Computed values

formula & space group & system & functional & remark & highest zone-center phonon [cm⁻¹] \\
\hline
Ga2TeSe & P63mc, No. 186 & +1.6% biaxial strain in the (0001) plane & r²SCAN+D3(BJ) & without LO-TO splitting & 294 \\